Calculated properties

formula, symmetry, system, functional, remark, result
hafnium disilicide, #63, 0.2 at% Hf above stoichiometry, PBEsol + transition-state theory with r²SCAN vibrations, the same calculation in r2SCAN missed its lab check on diffusion in compounds; a lower path may exist, "local Arrhenius slope at 300 °C, as an activation energy, of the net-transport (not tracer) diffusivity of Hf in the b direction 2.68 eV; log10 D_Hf (cm²/s) at 100 °C, ∥ b, net transport, not tracer -42.7; log10 D_Hf (cm²/s) at 300 °C, ∥ b, net transport, not tracer -30.0; log10 D_Hf (cm²/s) at 400 °C, ∥ b, net transport, not tracer -26.5"
dihafnium silicide, #140, ideal stoichiometry, r²SCAN + transition-state theory with r²SCAN vibrations, this method missed its lab check on diffusion in compounds; a lower path may exist, "E_a(Hf, ∥ c, 300 °C) for net transport, non-tracer 5.98 eV; lg D of Hf parallel to c at 100 °C, mass-transport diffusivity rather than tracer diffusivity, D in cm² s⁻¹ -81.2; lg D of Hf parallel to c at 300 °C, mass-transport diffusivity rather than tracer diffusivity, D in cm² s⁻¹ -53.0; lg D of Hf parallel to c at 400 °C, mass-transport diffusivity rather than tracer diffusivity, D in cm² s⁻¹ -45.2; D_0,c(Hf), net-transport diffusivity, not tracer 0.4 cm²/s; activation volume of the non-tracer, net-transport diffusivity of Hf in the [001] direction 1.19 atomic volumes"
hafnium monosilicide, #62, ideal stoichiometry, r²SCAN + transition-state theory with r²SCAN vibrations, this method missed its lab check on diffusion in compounds; a lower path may exist, "-d ln D/d(1/k_BT) at 300 °C, D being the net-transport (not tracer) diffusivity of Hf along a 6.08 eV; log10 D_Hf (cm²/s) at 100 °C, ∥ a, net transport, not tracer -81.9; log10 D_Hf (cm²/s) at 300 °C, ∥ a, net transport, not tracer -53.3; log10 D_Hf (cm²/s) at 400 °C, ∥ a, net transport, not tracer -45.3; frequency factor D_0 for net Hf transport along a (not the tracer value) 2 cm²/s; activation volume of the non-tracer, net-transport diffusivity of Hf in the [100] direction 1.61 atomic volumes"